1. tetragonal HfZrPt2Pd4 (P4/mmm, tetragonal), (110) plane strained biaxially by -0.8%: vdW-DF3-opt2 (remark: doubtful: the average over energy may be far from the value at the Fermi level itself, and can even change the other way) density of states within about 0.2 eV of the Fermi level 0.291 states/eV per atom